- Ag5 Cu1, (010)-oriented slab, approximately 8 Å in thickness, {11-20}-oriented in the parent hexagonal frame, gold in place of the outermost silver: GGA-PBEsol density of states within about 0.2 eV of the Fermi energy 0.288 states/eV per atom
- rhombohedral Cu1 In4 Pt2(10-11) (R-3m, #166), thickness t = 7.4 Å: r²SCAN density of states within about 0.2 eV of the Fermi energy 0.403 states/eV per atom